## cobalt aluminum silicide (Co$_{3}$Al$_{3}$Si) in R$\bar{3}$m, (11$\bar{2}$0) facet
r2SCAN meta-GGA results
γ$_{surf}$: 1.88 J m-2

## zinc hafnium oxide (ZnHfO$_{3}$) in R$\bar{3}$c, (01$\bar{1}$2) facet
r2SCAN meta-GGA results
γ$_{surf}$: 1.33 J m-2